PBE gives potassium auride (Cmcm) a formation enthalpy of -0.32 eV per atom.